Computed values

We ran r²SCAN shifted to the HSE06 gap on BaLa2F8 (space group C2/m) and found that its n(0) is 1.55, its optical permittivity ε_opt is 2.41, its refractive index at 589 nm is 1.56, its long-wavelength birefringence is 0.026, its refractive-index anisotropy at 589 nm is 0.027 and its Abbe coefficient is 93.
When Tl₂PbZnF₆ (space group R3̄, No. 148) is calculated with r²SCAN shifted to the HSE06 gap, the n(0) is 1.83, the optical permittivity ε_opt is 3.36, the refractive index at 589 nm is 1.87, the long-wavelength birefringence is 0.018, the refractive-index anisotropy at 589 nm is 0.023 and the Abbe coefficient is 30.
We ran r²SCAN+rVV10 shifted to the HSE06 gap on CsHgGa₂I₈ (space group P3̄, No. 147) and found that its n(0) is 2.48, its optical permittivity ε_opt is 6.17, its refractive index at 589 nm is 2.68, its long-wavelength birefringence is 0.566, its refractive-index anisotropy at 589 nm is 0.281 and its direct absorption onset at α = 1 μm⁻¹ is 0.72 eV.
We ran r²SCAN+rVV10 shifted to the HSE06 gap on Ra₂TeS (space group R3̄m, No. 166) and found that its n(0) is 2.21, its optical permittivity ε_opt is 4.89, its refractive index at 589 nm is 2.36, its long-wavelength birefringence is 0.015, its refractive-index anisotropy at 589 nm is 0.010 and its Abbe coefficient is 9.2.
When K3Nb3O6(BO3)2 (space group P-62m) is calculated with r²SCAN shifted to the HSE06 gap, the n(0) is 2.01, the optical permittivity ε_opt is 4.05, the refractive index at 589 nm is 2.08, the long-wavelength birefringence is 0.050, the refractive-index anisotropy at 589 nm is 0.061 and the Abbe coefficient is 20.
We ran r²SCAN+U shifted to the HSE06 gap on NiCr2Ti3(PO4)6 (space group P1) and found that its n(0) is 1.85, its optical permittivity ε_opt is 3.41, its refractive index at 589 nm is 1.82, its long-wavelength birefringence is 0.071, its refractive-index anisotropy at 589 nm is 0.273 and its direct absorption onset at α = 1 μm⁻¹ is 1.93 eV.
When K2VBr5 (space group C2) is calculated with r²SCAN+U+rVV10 shifted to the HSE06 gap, the n(0) is 1.72, the optical permittivity ε_opt is 2.97, the refractive index at 589 nm is 1.77, the long-wavelength birefringence is 0.033, the refractive-index anisotropy at 589 nm is 0.043 and the Abbe coefficient is 20.
When SrSe3 (space group P21) is calculated with r²SCAN+rVV10 shifted to the HSE06 gap, the n(0) is 3.16, the optical permittivity ε_opt is 9.97, the refractive index at 589 nm is 4.72, the long-wavelength birefringence is 0.913, the refractive-index anisotropy at 589 nm is 2.397 and the direct absorption onset at α = 1 μm⁻¹ is 1.90 eV.